DFT results

orthorhombic Cu$_{2}$Ag in Cmcm was studied in MACE-MPA-0 (machine-learned potential), where its volume equals 14 A^3/atom.